DFT results

With r2SCAN ΔSCF on r2SCAN+rVV10 geometries, we obtain for a C atom (bonded to 2 H, N and C; C-N 1.50 Å, C-C 1.52 Å) of intact adsorbed Hf(NEtMe)4 on OH-terminated amorphous SiO2 (4.1 OH nm⁻²) (coverage 0.69 per nm²) (remark: its lab check passed, but had no case like this; one small patch, and a learned potential made the glass; the surface is metastable, as it has a lower form; at best metastable, as a reacted form is lower) a binding energy Eb of the carbon 1s level with respect to the vacuum level of the surface without adsorbates (calibrated to one measured line) of 291.46 eV.